DFT results

compound, space group, system, expt., method, remark, result
BiTeI, P6₃mc, "point defect Se(I), 1 out of 8", "undoped BiTeI (P3m1): optical gap 0.39 eV (295 K, absorption)", HSE06, -, calculated largest energy gap near the Fermi level 1.326 eV; calculated energy gap between occupied and unoccupied states 0.000 eV; total magnetization of the cell 1 Bohr magnetons; maximum atom-resolved spin moment 0.238 Bohr magnetons
In₄AlGaAs₆, Cm, -, -, LDA, -, calculated band gap E_g 0.00 eV
(110)-oriented zincblende CdO surface, -, d_slab = 5.4 Å, -, LDA, -, conduction band minimum below the vacuum level 5.19 eV
TiSn₃Se₈, P3̄m1, "point defect Sb(Sn) (site 2 of 2), 1 out of 9", -, PBE, doubtful: it includes the strain energy of another functional's geometry, ΔE_sub 0.64 eV
Al2In2AsSb3, Cmm2, -, -, r²SCAN, -, formation enthalpy -0.29 eV atom⁻¹
(110)-oriented rutile TiO₂ surface, -, d_slab = 6.5 Å, "TiO2 (rutile, P42/mnm): mean surface energy 2.2 J/m² (calorimetry)", LDA, -, surface energy σ 0.69 J m⁻²
(100)-oriented YNi₂B₂C surface, I4/mmm, d_slab = 7.0 Å, -, r²SCAN, -, work function 4.10 eV
SnGeSi₂O₈, C2, "neutral point defect V(O) (site 2 of 4), 24-atom cell, chemical potentials of the pure elements", -, PBEsol, -, defect formation enthalpy ΔH_f 3.96 eV
ScSbSTe₂, -, two-dimensional (2D) nanosheet, -, PBE, doubtful, conduction band minimum below the vacuum level 3.34 eV
(112̄0)-oriented Ga₃Al₂As₅ surface, R3m, d_slab = 8.1 Å, -, PBE, -, surface energy σ 0.60 J m⁻²
SnSi3, Pmn21, "(100) surface, 4.0 Å film, hydrogen-capped", -, WC, -, conduction band minimum below the vacuum level 3.03 eV
L10 AuAg, P4/mmm, -, -, LDA (VWN), -, density of states N(E) averaged over approximately E_F ± 0.2 eV 0.300 states/eV per atom; average band velocity magnitude at E_F 12.01 10⁵ m/s
SnGe₃, R3m, "neutral point defect Geᵢ, Ge-rich case, periodic cell with 28 atoms", -, PET-OMat-S (machine-learned potential), -, defect formation enthalpy ΔH_f 2.21 eV
(110)-oriented Fe surface, Fm3̄m, d_slab = 7.2 Å, Fe (phase not stated): mean surface energy 2.1 J/m² (generally measured just below melting point), MEAM (force field), -, surface energy σ 2.35 J m⁻²
TiVO4, Cmmm, "(100) surface, 13.0 Å film", -, PBE, -, surface energy σ 0.19 J m⁻²
BiSbI₆, -, two-dimensional (2D) nanosheet, -, HSEsol, -, conduction band minimum below the vacuum level 4.04 eV
BaCaAl4, Pmmm, "neutral Al-on-Ca antisite, 24-atom cell, from the pure elements", -, PET-MAD-S 1.6 (machine-learned potential), -, defect formation enthalpy ΔH_f 2.46 eV
Zr₂Sn₂S₅Se₃, Cm, "neutral point defect Se(Sn) (next to 4 S and 2 Se), cell size N_atoms = 24", -, HSE06, -, calculated largest energy gap near the Fermi level 0.783 eV; calculated energy gap between occupied and unoccupied states 0.783 eV
Sn₂S₂SeTe, P3m1, "point defect Sb(Te), +1% biaxial strain in the (0001) plane (indexed on the ordered cell), 1 in 4", -, LDA, -, density of states N(E) averaged over approximately E_F ± 0.4 eV 0.313 states/eV per atom
dhcp Al, -, "neutral point defect V(Al) (site 2 of 2), cell size N_atoms = 36", -, r²SCAN, -, density of states N(E) averaged over approximately E_F ± 0.4 eV 0.380 states/eV per atom
HfZr₂N₃, C2/m, "point defect O(N) (site 1 of 2), 5.56% O substitution", -, PBEsol, -, density of states N(E) averaged over approximately E_F ± 0.4 eV 0.327 states/eV per atom
(101̄0)-oriented Cu₂InAlO₄ surface, P3̄m1, d_slab = 13.3 Å, -, PBEsol, -, mean NN distance 1.883 Å; film thickness measured between the outermost atomic centers 13.15 Å; smallest interatomic separation 1.824 Å
TaSbO₅, C2/m, "neutral point defect Ta(Sb), cell size N_atoms = 28", -, HSE06@PBE, -, calculated largest energy gap near the Fermi level 3.892 eV; calculated energy gap between occupied and unoccupied states 3.892 eV
Ga₂TeSe, -, two-dimensional (2D) nanosheet, -, PBE, doubtful, conduction band minimum below the vacuum level 3.96 eV
wurtzite InAs, P63mc, "(10-10) surface, 15.1 Å film", "InAs (F-43m): surface energy 0.43 J/m² (single crystal, (110) face, indentation)", PET-MAD-S 1.6 (machine-learned potential), -, surface energy σ 0.50 J m⁻²
SnSi₅, P3̄m1, "neutral point defect V(Si) (site 2 of 5), Si-rich case, periodic cell with 36 atoms", -, PET-MAD-S 1.6 (machine-learned potential), -, defect formation enthalpy ΔH_f 2.05 eV
TiSSe, P6₃mc, "two-dimensional (2D) nanosheet, number of layers: 1", -, LDA, -, work function 5.67 eV
CaBe₂Ge₂, P4/nmm, "point defect Hf(Ca), 1 out of 8", -, PBE, -, density of states N(E) averaged over approximately E_F ± 0.4 eV 0.190 states/eV per atom
Nb₅VN₆, P6̄, -, -, r²SCAN, -, V/N 11.1 Å³ per atom
Si₅C₄Ge, I4̄, "neutral point defect V(Ge), 40-atom cell, chemical potentials of the pure elements", -, PBEsol, doubtful: it includes the strain energy of another functional's geometry, defect formation enthalpy ΔH_f 2.59 eV
ScInN₂, R3̄m, -, -, PET-OMat-S (machine-learned potential), -, lowest zone-centre optic mode frequency (negative when imaginary) 96.44 1/cm
YInTeSe, R3m, "(11-20) surface, 8.4 Å film", -, HSE06, -, conduction band minimum below the vacuum level 2.99 eV